DFT results

| formula | space group | functional | calculated least direct gap [eV] | calculated band gap with spin-orbit coupling [eV] | density [g/cm³] | energy above competing phases [meV/atom] |
|---|---|---|---|---|---|---|
| LiAgSiS3 | Cc, #9 | HSE06 hybrid DFT | 3.71 | 3.55 | 3.22 | 3 |